DFT results

TiMoC (No. 160), boron at the carbon position (site 2 of 2), 1 out of 8 by SevenNet-0 (machine-learned potential) -> energy of substitution 0.5 eV
RuCo₂Ni₃Al₆ (No. 25), copper at the nickel position (next to 8 Al, 5 Ni and 1 Ru), 1 out of 6 by DFT (PBEsol) -> energy of substitution 0.8 eV